First-principles data

| compound | case | method | remark | result |
|---|---|---|---|---|
| K adatom on a free-standing 1H-TaS2 monolayer containing a single top-layer S vacancy | landing site when arriving from above | rev-vdW-DF2 | the same calculation in r2SCAN+rVV10 missed its lab check | height above the mid-plane of the sheet 2.80 Å |
| one Ta atom on a free-standing 1H-WS2 sheet with a WS3 vacancy complex cut from the top side, three S neighbours of the missing W being absent | landing site when arriving from above | r2SCAN+rVV10 | this method missed its lab check | height above the mid-plane of the sheet 0.29 Å |
| one sodium atom on free-standing monolayer 1H-TaS2 with oxygen in place of one sulfur of the upper face | activated state for permeation through the membrane | rev-vdW-DF2 | - | height above the mid-plane of the sheet -0.67 Å; net atomic charge of Na from Bader analysis 0.82 e; μ_Na (Hirshfeld) 0.00 Bohr magnetons; net spin magnetization 0 Bohr magnetons; minimum Na–O separation 2.29 Å; minimum Na–S separation 2.52 Å |
| 1T-HfS2 monolayer, free-standing, with one top-side S point vacancy and one Ta atom | landing site when arriving from above | r2SCAN+rVV10 | this method missed its lab check | height above the mid-plane of the sheet 2.12 Å |
| one magnesium atom on free-standing monolayer 1H-WSe2 with oxygen in place of one selenium of the upper face | as-landed position, atom supplied from below | r2SCAN+rVV10 | this method missed its lab check | height above the mid-plane of the sheet -4.26 Å |
| 1T-PtSe2 monolayer, free-standing, with one top-side Se point vacancy and one Rh atom | as-landed position, atom supplied from below | r2SCAN+rVV10 | this method missed its lab check | height above the mid-plane of the sheet -2.47 Å |
| Li adatom on a free-standing 1H-NbS2 monolayer containing a single top-layer S vacancy | landing site when arriving from above | rev-vdW-DF2 | the same calculation in r2SCAN+rVV10 missed its lab check | height above the mid-plane of the sheet 3.03 Å |
| W adatom on a free-standing 1H-MoTe2 monolayer containing a single top-layer Te vacancy | activated state for permeation through the membrane | r2SCAN+rVV10 | - | height above the mid-plane of the sheet -2.91 Å; net atomic charge of W from Bader analysis 0.42 e; μ_W (Hirshfeld) 3.20 Bohr magnetons; net spin magnetization 4 Bohr magnetons; minimum W–Te separation 2.63 Å; minimum W–Mo separation 2.78 Å |